Computed values

Within r2SCAN meta-GGA, YRh4In3 (P4/mmm) is found to have a bulk modulus B_0 of 154 GPa.

MgAgAl (#62) was studied in r2SCAN meta-GGA, where its shear elastic modulus equals 25.6 GPa, its Young's modulus of elasticity equals 68.5 GPa, its Poisson's ratio equals 0.34, its density equals 4.83 g/cm^3, its B equals 64.6 GPa and its universal anisotropic index equals 4.0.

CaPd4Al3 (#166) was studied in r2SCAN meta-GGA, where its reflectance at 450 nm equals 51 %, its reflectance at 550 nm equals 66 %, its reflectance at 633 nm equals 69 % and its reflectance at 650 nm equals 70 %.

Within r2SCAN meta-GGA, kalsilite KAlSiO4 (#159) is found to have a valence-band hole effective mass within the ab plane of 7.7 mₑ and a hole effective mass along the c axis of 1.2 mₑ.

Within r2SCAN meta-GGA, RhHg2 (#123) is found to have an unscreened free-carrier plasma energy ħω_p of 5.30 eV, a lowest unscreened intraband plasma energy over electric-field directions of 4.75 eV, a −ε_1/ε_2 at 633 nm of 0.25, a solar absorptance at zero transmittance of 42 %, a daylight transmission at 10 nm thickness of 52 % and an average imaginary part of the interband relative permittivity (800–2500 nm) of 21.

HfBe (#63) was studied in r2SCAN meta-GGA, where its total spin mag. moment incl. SO coupling equals 0.29 μB per formula unit.

FeGeSe (P21/c) was studied in r2SCAN meta-GGA, where its rate of change of the band gap with pressure equals 5.8 meV/GPa, its calculated slope of E_g versus the natural logarithm of volume equals -0.74 eV, its calculated slope of the minimum direct gap vs. ln(V/V_0) equals -0.93 eV and its B equals 128 GPa.

ordered Hf0.5Ti0.5IrSb (#6) was studied in r2SCAN meta-GGA, where its m*_DOS (electrons) equals 0.75 mₑ, its effective density of states in the conduction band at 300 K equals 1.6e+19 per cm³, its energy separation between the two lowest conduction bands equals 0.10 eV, its m_h equals 0.72 mₑ, its valence-band density-of-states effective mass equals 2.6 mₑ and its N_V (300 K) equals 1e+20 per cm³.

Within r2SCAN meta-GGA, BaSn2IF5 (#51) is found to have a density of 5.36 g/cm^3.

Cu2MnGaSe4 (#82) was studied in r2SCAN meta-GGA, where its copper 3d density of states at the Fermi energy per eV per copper atom equals 0.51, its manganese 3d density of states at the Fermi energy per eV per manganese atom equals 0.22, its gallium 4s density of states at the Fermi energy per eV per gallium atom equals 0.009, its gallium 4p density of states at the Fermi energy per eV per gallium atom equals 0.031 and its selenium 4p density of states at the Fermi energy per eV per selenium atom equals 0.42.

Within r²SCAN+rVV10, CeTbSe2S (#63) is found to have a mean Bader atomic volume of cerium of 20.6 Å3, a mean Bader atomic volume of terbium of 16.4 Å3, a mean Bader atomic volume of selenium of 32.0 Å3 and a mean Bader atomic volume of sulfur of 28.6 Å3.

Within r²SCAN+U+rVV10, MnHCl3 (#2) is found to have an average Bader charge of Mn of 1.45 e, an average Bader charge of H of 0.39 e and an average Bader charge of Cl of -0.61 e.

SrGa12O19 (#186) was studied in r²SCAN shifted to the HSE06 gap, where its refractive index for 589 nm light polarised normal to the c axis equals 1.92 and its refractive index along the c axis at 589 nm equals 1.91.

Within r2SCAN meta-GGA, Pu5Si3 (#140) is found to have a Pu 6d electron count per atom (filled states) of 2.3, a DOS-weighted average of E − E_F over occupied Pu 6d states of -2.53 eV, a Pu 5f electron count per atom (filled states) of 5.4, a DOS-weighted average of E − E_F over occupied Pu 5f states of -1.07 eV, a Si 3p electron count per atom (filled states) of 2.5 and a DOS-weighted average of E − E_F over occupied Si 3p states of -2.09 eV.

La2MgGa (P4/mmm) was studied in r2SCAN meta-GGA, where its V_zz(La) equals 6.43 ×10²¹ V/m², its La quadrupolar asymmetry parameter η_Q equals 0.37, its magnitude of the La quadrupole coupling constant equals 32.0 MHz, its highest ν_NQR(La) equals 6.76 MHz, its V_zz(Mg) equals -0.41 ×10²¹ V/m² and its Mg quadrupolar asymmetry parameter η_Q equals 0.00.

RbHBrF (#8) was studied in r²SCAN+rVV10, where its enthalpy of formation equals -1.84 eV atom⁻¹.